First-principles data

LuSBr in Pmmn by rev-vdW-DF2 -> V/N 27.5 Å^3/atom
InGaP2 in P-4m2 by GFN1-xTB (tight binding) -> Voigt–Reuss–Hill shear modulus 30.95 GPa, E_Hill 81.24 GPa, elastic constant C11 115.4 GPa, elastic constant C12 41.49 GPa, elastic constant C13 58.09 GPa, elastic constant C33 104.0 GPa